{"formula": "amorphous SiO2 with 1.4 free OH per nm²", "case": "etch step (*O)2Si(OH)2 + H2O(g) → (*O)Si(OH)3 + *OH (H2O breaking the Si-O back bond; once the site has reacted with 1 H2O), at the Si that starts bonded to O at 1.61, O at 1.63, O at 1.63 and O at 1.64 Å, whose 1.61 Å bond breaks, 1.45 nm² cell", "xc": "r2SCAN+rVV10", "remark": "not checked against measurements; one patch of a glass that a learned potential made; one site of one small amorphous model; the surface is metastable, as it has a lower form", "pre-reaction adsorption energy (negative = favorable) [eV]": -0.73, "E_rxn (product minus isolated reactants) [eV]": -0.44, "reaction energy ΔE at the best site identified (product minus isolated reactants) [eV]": -0.72}